First-principles data

We ran PET-OMat-S (machine-learned potential) on Ti2WIn in P4/mmm (+1% uniaxial strain along [110]) (remark: without LO-TO splitting) and found that its ω_max(Γ) is 284 cm^-1. We ran DFT-r2SCAN on tetragonal manganese aluminum germanide (Mn₂AlGe) in I4mm, No. 107 (uniaxially strained by +2% along [110], zero transverse strain) and found that its ⟨dNN⟩ is 2.425 Å, its minimum first-shell coordination distance d_min of Mn is 2.331 Å and its longest center-to-vertex distance in the Mn coordination polyhedron is 2.916 Å. When CdAl2SeTe3 in P1 is calculated with DFT-r2SCAN, the lowest optical phonon frequency at Γ (imaginary shown as negative) is 53.60 cm^-1. When tetragonal lithium beryllium tin selenide (Li₂BeSnSe₄) in I-4, No. 82 is calculated with SCAN0, the calculated Eg^dir is 3.692 eV. We ran DFT-HSE06 on trigonal As₂BGa in P3m1, No. 156 (+2.4% (0001) biaxial strain) and found that its calculated Eg^dir is 0.655 eV. We ran DFT-PBEsol on tetragonal OSe₄Zn₅ in I-4m2, No. 119 (remark: doubtful) and found that its low-frequency dielectric constant is 12.3. When monoclinic ordered Ba₂Si₀.₅Ge₀.₅S₂Se₂ in Pm, No. 6 (uniaxial strain ε = +0.75% along [010]) is calculated with DFT-r2SCAN, the longest center-to-vertex distance in the Ba coordination polyhedron is 4.148 Å and the average lateral strain is -0.191 %. We ran r²SCAN+rVV10 on tetragonal AlGeRu₂ in P4/mmm, No. 123 and found that its ΔHf is -0.52 eV/atom.